Calculated properties

Ca₂ScSbO₆ (R3); r²SCAN; ε(0): 21